When MnSbO₃ (space group P4mm) is calculated with rev-vdW-DF2, the calculated band-gap energy is 0.00 eV.